formula & symmetry & case & theory & remark & result \\
\hline
K2ClBr & R-3m & -0.5% biaxial strain in the (0001) plane & AM05 & - & orientationally averaged effective hole mass (harmonic average) 1.786 m_0; strain-induced change in total energy 0.123 meV per atom; average of the two in-plane principal stresses (tension taken as positive) -0.119 GPa \\
Pt$_2$SnHfS$_8$ & No. 12 & - & GGA-PBE & doubtful & orientationally averaged effective hole mass (harmonic average) 0.926 m_0 \\
Cs$_6$OCl$_4$ & No. 167 & +2% uniaxial deformation along [0001] & r²SCAN & doubtful & orientationally averaged effective hole mass (harmonic average) 6.619 m_0 \\
K2LiVS4 & Fddd & -2% biaxial strain in the (001) plane & GGA-PBEsol & - & orientationally averaged effective hole mass (harmonic average) 1.606 m_0; strain-induced change in total energy 3.062 meV per atom; average of the two in-plane principal stresses (tension taken as positive) -0.849 GPa \\